Simulation summary

rev-vdW-DF2 gives the band of the antisymmetric C-H stretch of CH3 bonded to Al (6 modes per cell) at the reacting site after the step O-SiMe3* + [AlMe2(OiPr)]2 → O-Al2Me3(OiPr)2* + SiMe4 (earlier: SiMe3(NMe2) binds at O-H and loses NMe2 as HNMe2) on (101)-oriented alpha-cristobalite SiO<sub>2</sub> with 4.9 Q3 Si-OH surface sites per nm² (slab model with a cell area of 1.6 nm²) (remark: the product may have lower forms) an average interatomic distance in the bonds that stretch of 1.105 Å. PBEsol gives the band of the C-H stretch of CH3 bonded to N (the lower in wavenumber of 2 such; one mode per cell) at the reacting site after the step SiMe3(NMe2) → SiMe3* + NMe2* on Mo(110)-(2×1)-O with O in threefold hollows at half-monolayer coverage (slab model with a cell area of 1.1 nm²) (remark: the product may have lower forms) an average interatomic distance in the bonds that stretch of 1.127 Å.